DFT results

According to hybrid DFT (HSE06), I-42d CuAlSe2(101) on I-42d ZnSiAs2(101), fit 2 (remark: this method missed its lab check) has a barrier height for holes going from CuAlSe2 to ZnSiAs2 of -0.96 eV and a barrier height for electrons going from ZnSiAs2 to CuAlSe2 of -0.35 eV.
According to r²SCAN+rVV10 with HSE06 band edges, an As2Te3(201)/In2Si2O7(110) heterostructure has a barrier height for holes going from As2Te3 to In2Si2O7 of 3.03 eV and a barrier height for electrons going from In2Si2O7 to As2Te3 of -1.09 eV.
According to r²SCAN+rVV10 with HSE06 band edges, a Lu2WO6(100)/BiGaO3(001) heterostructure has a barrier height for holes going from Lu2WO6 to BiGaO3 of -1.16 eV and a barrier height for electrons going from BiGaO3 to Lu2WO6 of 0.64 eV.
At the r²SCAN+rVV10 level, a CuInSe2(103)/CuAlTe2(103) heterostructure, lattice match 2 (remark: not checked against measurements) shows a barrier height for holes going from CuInSe2 to CuAlTe2 of -0.17 eV and a barrier height for electrons going from CuAlTe2 to CuInSe2 of -1.72 eV.
At the r²SCAN+rVV10 with HSE06 band edges level, P3121 Se(10-10) on Fm-3m MgO(100) shows a barrier height for holes going from Se to MgO of 1.17 eV and a barrier height for electrons going from MgO to Se of -3.95 eV.
At the r²SCAN+rVV10 with HSE06 band edges level, a cubic C(110)/Ag2SeO4(011) heterostructure shows a barrier height for holes going from C to Ag2SeO4 of 0.35 eV and a barrier height for electrons going from Ag2SeO4 to C of 3.62 eV.
According to r²SCAN+rVV10 with HSE06 band edges, a SrH2(100)/CaMoO4(001) heterostructure has a barrier height for holes going from SrH2 to CaMoO4 of 2.15 eV and a barrier height for electrons going from CaMoO4 to SrH2 of 1.54 eV.
At the r²SCAN+rVV10 with HSE06 band edges level, a NiBr2(0001)/tetragonal HfO2(101) heterostructure shows a barrier height for holes going from NiBr2 to HfO2 of 0.71 eV and a barrier height for electrons going from HfO2 to NiBr2 of -2.31 eV.
At the r²SCAN+rVV10 with HSE06 band edges level, a ferroelectric orthorhombic ZrO2(110)/CdCN2(01-12) heterostructure shows a barrier height for holes going from ZrO2 to CdCN2 of -1.47 eV and a barrier height for electrons going from CdCN2 to ZrO2 of 0.43 eV.
At the r²SCAN+rVV10 with HSE06 band edges level, a BaSrTi2O6(100) [perovskite (110)]/AlP(110) heterostructure shows a barrier height for holes going from BaSrTi2O6 to AlP of -2.71 eV and a barrier height for electrons going from AlP to BaSrTi2O6 of -1.67 eV.
According to r²SCAN+rVV10 with HSE06 band edges, a Ba2ZnSb2(010)/GeAsSe(001) heterostructure has a barrier height for holes going from Ba2ZnSb2 to GeAsSe of 1.78 eV and a barrier height for electrons going from GeAsSe to Ba2ZnSb2 of 0.12 eV.
At the r²SCAN+rVV10 with HSE06 band edges level, a SiGe(110)/SrMg2As2(0001) heterostructure shows a barrier height for holes going from SiGe to SrMg2As2 of 0.55 eV and a barrier height for electrons going from SrMg2As2 to SiGe of -0.30 eV.